Simulation summary

Calculations on aqueous-phase [Fe(C2H8N2)2(H2O)2]3+ (octahedral, doublet, ligand bound by 4 amine N; ligand, in any protonation state: ethylenediamine) with B3LYP-D4/C-PCM with no outer waters yield a O-H bond length of the most positive H of 0.973 Å, a zero-point energy of 756.0 kJ/mol and a coordination number of Fe of 6.

With B3LYP-D4/C-PCM with no outer waters, we obtain for [Ru(C6H5O7)(OH)(H2O)2]- in aqueous media (octahedral, doublet, ligand bound by 1 alcohol O and 2 carboxyl O, protonated at carboxyl O; ligand, in any protonation state: citrate) a O-H bond length of the most positive H of 0.972 Å, a zero-point energy of 478.9 kJ/mol and a coordination number of Ru of 6.

Calculations on the aqueous [FeCl(H2O)5]⁺ ion (octahedral geometry, quintet state) with B3LYP-D4/C-PCM with no outer waters yield a O-H bond length of the most positive H of 0.971 Å, a zero-point energy of 319.7 kJ/mol and a coordination number of Fe of 6.

With B3LYP-D4/C-PCM with no outer waters, we obtain for the aqueous [RuO2F(OH)(H2O)] complex (trigonal bipyramidal, triplet) a O-H bond length of the most positive H of 0.975 Å, a zero-point energy of 124.2 kJ/mol and a coordination number of Ru of 5.

Calculations on aqueous [Zn(OH)2(H2O)3] (distorted trigonal bipyramidal, singlet) with B3LYP-D4/C-PCM with no outer waters yield a O-H bond length of the most positive H of 0.972 Å, a zero-point energy of 251.2 kJ/mol and a coordination number of Zn of 5.

With B3LYP-D4/C-PCM with no outer waters, we obtain for aqueous [MoO3F2(H2O)]²⁻ (distorted octahedral, singlet) a O-H bond length of the most positive H of 0.971 Å, a zero-point energy of 94.9 kJ/mol and a coordination number of Mo of 6.

Calculations on the aqueous [Ni(C6H4N3)(H2O)5]⁺ ion (octahedral, triplet, ligand bound by 1 ring N; ligand, in any protonation state: benzotriazole) with B3LYP-D4/C-PCM with no outer waters yield a O-H bond length of the most positive H of 0.971 Å, a zero-point energy of 579.3 kJ/mol and a coordination number of Ni of 6.

Calculations on aqueous [Co(HO2)(O2)(H2O)4] (octahedral, quintet, ligand bound by 2 O, protonated at O; ligand, in any protonation state: peroxide) with B3LYP-D4/C-PCM with no outer waters (remark: a ligand is largely a radical, so the oxidation state is only formal) yield a O-H bond length of the most positive H of 0.971 Å, a zero-point energy of 313.2 kJ/mol and a coordination number of Co of 6.

With B3LYP-D4/C-PCM with no outer waters, we obtain for aqueous [WO2(C2H3O2)2(OH)2]²⁻ (distorted octahedral, singlet, ligand bound by 2 carboxyl O; ligand, in any protonation state: acetate) a O-H bond length of the most positive H of 0.969 Å, a zero-point energy of 349.8 kJ/mol and a coordination number of W of 6.

With B3LYP-D4/C-PCM with no outer waters, we obtain for aqueous [Ru(HS)(H2O)5]²⁺ (octahedral, doublet; ligand, in any protonation state: sulfide) a O-H bond length of the most positive H of 0.974 Å, a zero-point energy of 362.6 kJ/mol and a coordination number of Ru of 6.

Calculations on aqueous [Zr(C3H3O4)(OH)(H2O)5]²⁺ (dodecahedral, singlet, ligand bound by 2 carboxyl O, protonated at carboxyl O; ligand, in any protonation state: malonate) with B3LYP-D4/C-PCM with no outer waters yield a O-H bond length of the most positive H of 0.972 Å, a zero-point energy of 536.6 kJ/mol and a coordination number of Zr of 8.

With B3LYP-D4/C-PCM with no outer waters, we obtain for the dication [TiCl(OH)(H2O)4]²⁺ in water (S = 0 state in an octahedral environment) a O-H bond length of the most positive H of 0.974 Å, a zero-point energy of 297.1 kJ/mol and a coordination number of Ti of 6.